Simulation summary

C16H6S6 in C2/c, at 3 GPa by HSE06+D3(BJ) => calculated minimum vertical band gap 2.189 eV, hole effective mass m$_{h}$* harmonically averaged over directions 0.926 m₀
KrF$_{3}$ in P2$_{1}$/c by MN15 => calculated minimum vertical band gap 6.719 eV
Cs$_{4}$MgCdSn$_{2}$ in C2/m by WC => calculated minimum vertical band gap 0.309 eV
Ca$_{2}$Ga$_{2}$O$_{5}$ in Ima2, +2.4% [010] uniaxial strain by HSE06 => calculated minimum vertical band gap 3.792 eV, median energy of optical transitions 10.80 eV
SiP$_{2}$O$_{6}$F$_{2}$ in P-3 by HSE06+D3 => calculated minimum vertical band gap 8.746 eV
SnGe$_{3}$Si$_{6}$ in Imm2 by GFN1-xTB (tight binding) (remark: doubtful: the gap is so narrow that the bands may be crossed or inverted) => calculated minimum vertical band gap 0.133 eV
YScN2 in C2/m, -4.5% uniaxial strain along [010], other dimensions held by HSE06 => calculated minimum vertical band gap 1.363 eV
W$_{2}$RuCo$_{2}$Si$_{4}$ in P3m1 by HSE06 => calculated minimum vertical band gap 1.195 eV, hole effective mass m$_{h}$* harmonically averaged over directions 0.829 m₀
C$_{6}$H$_{6}$INO in P2$_{1}$, at 0.5 gigapascals by RS-DDH => calculated minimum vertical band gap 5.802 eV
SiGeS$_{4}$ in I-4, -3% biaxial strain parallel to (100) by MS1 => calculated minimum vertical band gap 3.249 eV
Pb3SrTa2Se9 in P-3m1 by evGW@r2SCAN => calculated minimum vertical band gap 0.857 eV
Au$_{8}$SiGe$_{3}$S$_{12}$ in P1, in the Ag$_{8}$SiGe$_{3}$S$_{12}$ lattice by HSE06 => calculated minimum vertical band gap 2.402 eV
Be$_{2}$BO$_{3}$H in R-3c, +3% biaxial strain parallel to (0001) by HSE06 => calculated minimum vertical band gap 7.578 eV, hole effective mass m$_{h}$* harmonically averaged over directions 1.479 m₀, mean in-plane stress σ$_{∥}$ (positive = tensile) 11.76 GPa
CTe$_{2}$ in P4$_{2}$/mnm, at 2 gigapascals by B3PW91 => calculated minimum vertical band gap 2.273 eV
Zn$_{2}$GeO$_{4}$ in I-42d, at 2.5 gigapascals by HSE06 => calculated minimum vertical band gap 3.940 eV; vs experimental value: Zn2GeO4 (R-3) at ambient pressure: band gap = 4.68 eV
PtHgF6 in R-3, -1.6% uniaxial strain along [0001] by DD-RSH-CAM => calculated minimum vertical band gap 6.136 eV